Q: What does RPBE give for the (10-10) surface plane of trigonal NiZnSb2 (P-3m1, no. 164)?
A: The dissociation barrier of adsorbed NH3 (RPBE) is 1.69 eV, the Ea(NH3(g) dissociative adsorption, RPBE) is 1.52 eV, the E_ads(dissociated NH3, adjacent fragments, RPBE) is 1.39 eV, the RPBE transition-state energy for NH3 dissociation is 1.52 eV and the ΔE_ads of undissociated NH3 at the RPBE level is -0.17 eV.